First-principles data

Compound & Symmetry & System & Method & Remark & Result \\
\hline
SrB$_2$C$_2$ & I4/mcm, tetragonal & - & r2SCAN+D3(BJ)-ATM & - & calculated widest gap near the Fermi level 0.542 eV; calculated gap between filled and empty levels 0.542 eV \\
MnPtSe$_4$ & C2/m, monoclinic & nanosheet, number of layers: 1 & r²SCAN & not the ground state & electron affinity 5.18 eV \\
LaAuS$_2$ & Pbcm, orthorhombic & P-on-S substitution (P$_{\mathrm{S}}$) (5-fold site), 1 out of 16 & MACE-MPA-0 (machine-learned potential) & - & substitution energy 1.75 eV \\
stillwellite-type LaBSiO$_5$ & P3$_1$, trigonal & neutral Cu at an interstitial site (Cu$_{\mathrm{i}}$), cell size N$_{atoms}$ = 24 & GGA-PBEsol & doubtful: the result may have an error that comes from the set-up or the analysis & largest spin moment on one atom 0.105 μB \\
ScZrTiAl & P4/nmm & (100) surface, 6.2 Å film & HSE & - & density of states within about 0.2 eV of the Fermi level 1.065 states/eV per atom \\
KNa$_2$P & Pmmn, orthorhombic & neutral F at an interstitial site (F$_{\mathrm{i}}$), 32-atom simulation cell, with respect to the elemental phases & SevenNet-l3i5+D3(BJ) (machine-learned potential) & - & formation energy -4.54 eV \\
A15 Cr$_3$Rh & - & Ni-on-Rh substitution (Ni$_{\mathrm{Rh}}$), 1 out of 8 & PET-OMat-S (machine-learned potential) & - & substitution energy 0.17 eV \\
Hf$_3$TiO$_8$ & P$\bar{4}$3m, cubic & P-on-O substitution (P$_{\mathrm{O}}$) (3-fold site), 1 out of 16 & optB88-vdW & doubtful: it includes the strain energy of another functional's geometry & substitution energy 8.60 eV \\